DFT results

Formula & Symmetry & Method & Reflectivity at 450 nm [%] & Reflectivity at 550 nm [%] & Reflectivity at 633 nm [%] & Reflectivity at 650 nm [%] \\
\hline
Ba3Pd2As2 & Immm & r²SCAN+rVV10 & 37 & 40 & 40 & 38 \\
intermetallic Sr$_3$In$_4$Sn$_2$ & C2/m & r²SCAN & 60 & 58 & 56 & 56 \\
Mg5CuZn & P4/mmm & r²SCAN & 81 & 78 & 75 & 73 \\
intermetallic Sc$_3$Pd$_2$Ga & P4/mmm & r²SCAN & 35 & 46 & 51 & 53 \\